- elementary step HCOOH* → HCO* + OH* over Mo(321) at a PhEt precoverage of 1.2 per nm², 1.67 nm² cell, PhEt: ethylbenzene: rev-vdW-DF2 (remark: this method missed its lab check on clean surfaces' barriers; any barrier to entering the layer is left out) energy of the transition state relative to the gas-phase reactant -1.58 eV